Calculated properties

Formula; System; Functional; Remark; Result
rock-salt MgO; Mg-site Tc (TcMg), total spin moment of 2 μB in the +1 charge state and 1 μB in the 0 charge state; HISS; "the carrier changes its orbital on the way; from an extrapolated curve; such barriers missed their lab check, and real ones can be far lower"; "classical thermal barrier for electron capture from the 1D configuration-coordinate model, starting charge state +1 0.66 eV; classical barrier for hole capture at charge state 0 (configuration-coordinate diagram) 2.30 eV"
TS3 for In–P cleavage by HF in the InP cluster model In(OH)2(H2O)-PH2 in aqueous solution; "1 further explicit water, etchant at 1 mol/L, a path on which the metal first binds the new group; at this point: In-P breaks"; B3LYP-D4/C-PCM; -; "In(central)–P(leaving) bond length 3.595 Å; modulus of the imaginary frequency ωi 42 cm⁻¹"
Cu_Ga point defect close to the interface of amorphous Al2O3 on amorphous InGa3Zn2O8; within a-InGa3Zn2O8, 0.4 Å beyond interface 1, first shell of 4 O; HSE; "one site in one model; a metastable level; the glass itself may hold the carrier; includes a wider rearrangement of the stack; includes rebonding"; ΔQ between the relaxed geometries of charge states +1 and 0 16.0 amu^½ Å
hydroxylated α-Al2O3(0001), with 15.3 bridging OH per nm²; loss peak (mostly the umbrella of CH3 bonded to Si) in the infrared difference spectrum (after less before, reacting groups only, field normal to the surface, 20 cm-1 line width) of the step O-H* + O-SiMe2(NMe2)* → (O)2SiMe2* + HNMe2 (earlier: SiMe2(NMe2)2 binds at O-H and loses NMe2 as HNMe2), 1.4 nm² cell; r2SCAN+rVV10; "not checked against measurements; the product may have lower forms"; equivalent single-line IR intensity of the bleach (peak-height basis, per cell) 10 km/mol
4H-SiC(0001), with one OH on each top Si atom; "band of the Si-O stretch of OH bonded to Si (the higher in wavenumber of 2 such; one mode per cell), 1.0 nm² cell"; r2SCAN+rVV10; "not checked against measurements; an idealized termination"; IR band intensity per simulation cell (electric field along the surface normal) 400 km/mol
amorphous indium gallium zinc oxide with an atomic ratio of In:Ga:Zn = 2:1:2; "In atom (bonded to 5 O; to 4 O without the defect; 3.53 Å from the defect) at an O vacancy holding one H (charge +1; as H on metal; the missing O was bonded to 2 In and 1 Zn; nearest metals In at 2.0 Å, Zn at 2.1 Å, In at 2.1 Å, Zn at 2.9 Å and Ga at 3.6 Å)"; HSE06 on r2SCAN geometries; "such values missed their lab check, which had only other elements; a learned potential made the glass"; ¹¹⁵In quadrupolar coupling constant C_Q 241 MHz
SiHCl3 on the Si-precovered (14.5 atoms nm⁻²), Si-terminated tetragonal WSi2(112) surface; A = 1.24 nm²; rev-vdW-DF2; "an adsorbed state may be short-lived; the search may have missed a lower arrangement of the layer"; "r_max(Cl–Si), adsorbate-internal bonds 2.06 Å; adsorbate Si–H bond length 1.47 Å"
SiH3Cl* → SiH2Cl* + H* on Ni/Si-terminated NiSi(111) with 2.6 preadsorbed PF3 per nm²; A = 1.16 nm²; harmonic transition-state theory on RPBE//rev-vdW-DF2; -; "base-10 logarithm of the per-site reverse rate constant in s⁻¹ at 300 °C and unit coverages -2.8; log₁₀ of the reaction probability per gas-surface collision at 300 °C, without blocking by the layer -13.1"
S substituting for Si at the coincidence interface of tetragonal MoSi2(110) with Ti(0001); one solute atom per 0.71 nm², matched at 4:9 surface cells, rotated by 0.1°, Ti strained by 2.8% and 2.5%; RPBE; "not checked against measurements; an idealized interface, with no sites tried inside the Ti; a lower structure may exist; a lower, rearranged form isn't counted"; lowest segregation energy, referenced to a substitutional site in bulk MoSi2 (negative values favour segregation) -1.53 eV
bare Co(0001); "surface Co atom (bonded to H and 9 Co, and to Al of the adsorbate; level with the adsorbate-free surface's top heavy atom) beside the adsorbed product of the step AlHMe2 → AlMe2* + H*, coverage 1.19 per nm²"; r2SCAN ΔSCF on r2SCAN+rVV10 geometries; "its lab check passed, but had no case like this; the product may have lower forms; about the mean of a spin-split line"; "Co 2p3/2 relative binding energy (substrate line set to zero) -0.04 eV; Co 2p3/2 core-level shift excluding final-state screening, relative to the same line of the substrate -0.13 eV; ΔBE_final(Co 2p3/2) vs. substrate peak 0.09 eV"
Zn2SnO4 (P4122) with H on 3.12% of the O sites (1.5×10²¹ cm⁻³); periodic array of neutral dopants, site beside 3 Zn and 1 Sn, at the undoped r2SCAN lattice, site symmetry 1, no spin-orbit coupling; LAK on r2SCAN geometries; not checked against measurements; "carrier group velocity at the Fermi surface divided by that of the pristine host band, corrected for the array's zone folding 0.83; spectral weight of the unfolded band at the Fermi surface 79 %; H-derived fraction of the band at the Fermi level EF 1.0 %; contribution of the replaced host atom to the band at the Fermi surface before doping 1.6 %"
a-In-Zn-O (cation ratio In:Zn = 2:1); "In atom (bonded to 6 O; 2.53 Å from the defect) at interstitial H (charge -1; as a hydroxyl; nearest metals In at 2.2 Å, In at 2.5 Å, Zn at 2.5 Å, In at 2.9 Å and Zn at 3.2 Å)"; r²SCAN; "such values missed their lab check, which had only other elements; a learned potential made the glass; it may ionize in a larger cell; metals trap two of the electrons, and in HSE06 such forms are almost never as stable as charge +1"; "¹¹⁵In quadrupolar coupling constant C_Q 159 MHz; EFG asymmetry parameter η 0.58"